Computed values

With r2SCAN+rVV10, we obtain for TaV2MoO6 (R3, No. 146) (remark: doubtful: it includes the strain energy of another functional's geometry) an energy of formation of -2.4 eV/atom. Calculations on K2PdCl4 (P4/mmm, No. 123) with PET-MAD-S 1.6 (machine-learned potential) yield an energy of formation of -1.6 eV/atom. As measured, K2PdCl4 (P4/mmm) has a formation enthalpy of -1095 kJ/mol (298 K). With AM05, we obtain for MnVP2 (Pmn21) (remark: doubtful: it includes the strain energy of another functional's geometry) an energy of formation of -0.8 eV/atom. With WC, we obtain for Ga6BiPO14 (R3m, No. 160) (remark: doubtful: it includes the strain energy of another functional's geometry) an energy of formation of -1.7 eV/atom. Calculations on Cs2SiP2 (Ibam) with PBE+D3(BJ) (remark: doubtful: it includes the strain energy of another functional's geometry) yield an energy of formation of -0.5 eV/atom. With DFT (PBEsol), we obtain for ordered TaAs0.25P0.75 (C2, No. 5) an energy of formation of -0.9 eV/atom. Calculations on ZrSnHf4O12 (I222) with SevenNet-l3i5 (machine-learned potential) yield an energy of formation of -2.9 eV/atom. With DFT (PBE), we obtain for ordered AuBr0.25Cl0.75 (Imm2, No. 44) an energy of formation of -0.2 eV/atom. With SevenNet-0 (machine-learned potential), we obtain for BaTeS2 (P-42_1m, No. 113) an energy of formation of -1.1 eV/atom. With r2SCAN+D3(BJ), we obtain for In2SbI (P6_3mc, No. 186) an energy of formation of -0.2 eV/atom. Calculations on cubic PdS2 with r2SCAN meta-GGA yield an energy of formation of -0.3 eV/atom. In experiments on PdS2 (Pbca), the formation enthalpy is -19.4 kcal/mol, or -0.28 eV/atom (298 K). Calculations on Y3In3Ga2N8 (Cm) with DFT-LDA yield an energy of formation of -0.8 eV/atom. With DFT (PBE), we obtain for ScAlSb2 (R3m) an energy of formation of -0.3 eV/atom. Calculations on InSbTe3 (R3m, No. 160) with PBE+D3 (remark: doubtful: it includes the strain energy of another functional's geometry) yield an energy of formation of -0.2 eV/atom. With DFT (PBEsol), we obtain for ZnSiP2 (R3m, No. 160) an energy of formation of -0.2 eV/atom. In experiments on ZnSiP2 (I-42d), the formation enthalpy is -123.9 kJ/mol. With DFT (PBEsol), we obtain for a free-standing 2D crystal of PtSeTe (P3m1, No. 156) (number of layers: 1) (remark: doubtful: it includes the strain energy of another functional's geometry) an energy of formation of -0.3 eV/atom.